1. perovskite ZrBaS3 in Pnma: r²SCAN density 4.29 g/cm³, energy above competing phases -26 meV/atom, cohesive energy 5.46 eV/atom
2. AlAc3N in P4/mbm: r²SCAN density 7.97 g/cm³, cohesive energy 4.48 eV/atom, states at Fermi level 0.452 per eV per atom
3. SrAgAsO4 in Cmcm: HSE net moment 0.00 μB/atom
4. BeICl in Cmmm, carriers: holes: PBEsol, with HSE06's band energies hole mobility from full matrix elements, along the best axis 28 cm²/(V s), weighted hole mobility, the mobility times the density-of-states mass to the power 3/2 53 cm²/(V s), momentum relaxation time of holes 13 fs, size of the Seebeck coefficient with 10¹⁸ holes per cm³, by that model 530 μV/K, acoustic phonons' share of the holes' resistance, to the nearest 5% 15 %, holes' density-of-states mass on HSE06's bands 2.23 mₑ